W(110) on a NaF(001) substrate was studied in r2SCAN+rVV10 with HSE06 band edges, where its electron barrier equals 3.39 eV. Within HSE06, C substituting for Ge or Si at the NiSi0.5Ge0.5(010)/Si0.5Ge0.5(001) interface (1.62×10¹⁴/cm²) (remark: another sort of site lies lower; an idealized interface; the same calculation in r2SCAN failed its lab check) is found to have an electron barrier of 0.71 eV and a hole barrier of 0.21 eV. Within r2SCAN with HSE06 band edges, Rh2Si on Si(001) (remark: this method failed its lab check) is found to have an electron barrier of 0.62 eV and a hole barrier of 0.50 eV. an amorphous La0.6Al0.4O1.09N0.27/GaN stack was studied in r2SCAN with hybrid band edges (remark: a learned potential made the glass; this method failed a lab check: barrier for electrons), where its electron barrier equals 1.793 eV. Within HSE06, F as an interstitial at the interface of NiSi0.5Ge0.5(010) on Si0.5Ge0.5(001) (1.62×10¹⁴ per cm²) (remark: another sort of site lies lower; a nearly equal site gives another shift; a lone dopant may differ; an idealized interface; the same calculation in r2SCAN failed its lab check) is found to have an electron barrier of 0.78 eV and a hole barrier of 0.14 eV. the TiCo3/4H-SiC(0001) interface was studied in r2SCAN with HSE06 band edges (remark: this method failed its lab check), where its electron barrier equals 1.27 eV and its hole barrier equals 1.87 eV. Ge(001)/NiGe(010) heterointerface with P atoms occupying Ge sites (1.55×10¹⁴/cm²) was studied in r²SCAN (remark: the Fermi level reaches a band edge; a lone dopant may differ; an idealized interface; this method failed its lab check), where its electron barrier equals 0.33 eV and its hole barrier equals 0.03 eV. a Ti3Al(0001) (P63/mmc)/Zr2N2S(0001) (P63/mmc) Schottky contact was studied in r2SCAN+rVV10 with HSE06 band edges (remark: this method failed a lab check: a barrier's change between two metals on one substrate), where its electron barrier equals -0.22 eV and its hole barrier equals 1.65 eV.